DFT-r2SCAN predicts that AlZn2Pt [P6_3/mmc, no. 194] (remark: metallic, and in good metals electrons carry most of the heat) has a carrier thermal conductivity at room temperature according to the Wiedemann–Franz law of 79 W/m-K, a ratio of bulk to shear moduli (K/G) of 2.52, a longitudinal sound velocity vL of 4.69 km/s, a shear sound velocity of 2.39 km/s, a vm of 2.68 km/s, a θD of 320 K and a minimum lattice thermal conductivity κ_min of 0.85 W/m-K.
DFT-r2SCAN predicts that In7Pt3 [Im-3m, no. 229] (remark: metallic, and in good metals electrons carry most of the heat) has a carrier thermal conductivity at room temperature according to the Wiedemann–Franz law of 52 W/m-K, a ratio of bulk to shear moduli (K/G) of 2.14, a longitudinal sound velocity vL of 3.95 km/s, a shear sound velocity of 2.12 km/s, a vm of 2.37 km/s, a θD of 254 K and a minimum lattice thermal conductivity κ_min of 0.59 W/m-K.